Calculated properties

vdW-DF3-opt2 predicts that BaPbS2 [Pm, No. 6] (remark: doubtful: it includes the strain energy of another functional's geometry) has a formation energy of -1.47 eV per atom.

r²SCAN predicts that HfTi4ZrN6 [P4/mmm, No. 123] has a formation energy of -1.90 eV per atom.

LDA gives SrGaN [P4/nmm, No. 129] a formation energy of -0.76 eV per atom.

r²SCAN+D3(BJ) predicts that MgSnS3 [R-3, No. 148] has a formation energy of -1.03 eV per atom.

LAK gives YAsO3 [R3m] a formation energy of -2.67 eV per atom.

LDA gives NbIr3Si4 [R3] (remark: doubtful: it includes the strain energy of another functional's geometry) a formation energy of -0.51 eV per atom.

optB88-vdW predicts that Ag2GeSSe2 [Imm2, No. 44] (remark: doubtful: it includes the strain energy of another functional's geometry) has a formation energy of -0.18 eV per atom.

r²SCAN gives Pd5GaSe [P4/mmm, No. 123] a formation energy of -0.39 eV per atom.

HSE06 predicts that Pd3O8 [R-3, No. 148] has a formation energy of 0.08 eV per atom.

HSE06 predicts that Rb2SCl4IBr [I4mm] has a formation energy of -0.92 eV per atom.

r²SCAN predicts that SnPb3S8 [P422] has a formation energy of -0.37 eV per atom.

AM05 predicts that PtGeS [P2_13, No. 198] (remark: doubtful: it includes the strain energy of another functional's geometry) has a formation energy of -0.60 eV per atom.

PET-MAD-S 1.6 (machine-learned potential) gives Mg5PdSn [P4/mmm, No. 123] a formation energy of -0.32 eV per atom.

r²SCAN predicts that ordered Cs0.5Rb0.5SbF4 [C2, No. 5] has a formation energy of -2.72 eV per atom.

RPA@r²SCAN predicts that CaAgPO4 [I-4, No. 82] (remark: doubtful: it includes the strain energy of another functional's geometry) has a formation energy of -2.30 eV per atom.

r²SCAN+rVV10 predicts that TiNbCN [Pmma] (remark: doubtful: it includes the strain energy of another functional's geometry) has a formation energy of -1.23 eV per atom.

MS-B86bl predicts that MgInCu4 [F-43m, No. 216] has a formation energy of -0.14 eV per atom.

PBEsol+D3(BJ) predicts that K2CdSnBr6 [R3, No. 146] (remark: doubtful: it includes the strain energy of another functional's geometry) has a formation energy of -1.42 eV per atom.

r²SCAN gives Nb6PdPt [Pm-3] a formation energy of -0.32 eV per atom.

r²SCAN+D4 gives InSiS3 [P-31m, No. 162] a formation energy of -0.79 eV per atom.

r²SCAN+D3(BJ) gives TiMo3S6Te2 [P3m1, No. 156] a formation energy of -0.91 eV per atom.

PET-OMat-S (machine-learned potential) gives Sn3Cu2In [P-6m2] a formation energy of 0.13 eV per atom.

HSE06 gives ordered Cd0.75Hg0.25SbP [R3m, No. 160] a formation energy of 0.18 eV per atom.

r²SCAN predicts that ordered Sr0.25Ca0.75AuSb [Fmm2, No. 42] has a formation energy of -0.89 eV per atom.

PBEsol gives MgPd2As [Fm-3m, No. 225] a formation energy of -0.51 eV per atom.

HSE06 gives CrMo2Ir6Zn3 [Cmmm, No. 65] a formation energy of -0.22 eV per atom.

r²SCAN predicts that Rh2NiGe [P4/mmm, No. 123] has a formation energy of -0.25 eV per atom.

LDA predicts that KSrI3 [Cmcm, No. 63] (remark: doubtful: it includes the strain energy of another functional's geometry) has a formation energy of -1.91 eV per atom.

r²SCAN+rVV10 predicts that Cd4S3O [P-43m, No. 215] (remark: doubtful: it includes the strain energy of another functional's geometry) has a formation energy of -0.86 eV per atom.

MACE-MPA-0 (machine-learned potential) gives Al4AsBi3 [Pmm2, No. 25] a formation energy of -0.03 eV per atom.

HSE06 predicts that Ta3Ga [Pm-3n] has a formation energy of -0.14 eV per atom.

PBEsol predicts that La2ZnIn3 [Cm, No. 8] has a formation energy of -0.52 eV per atom.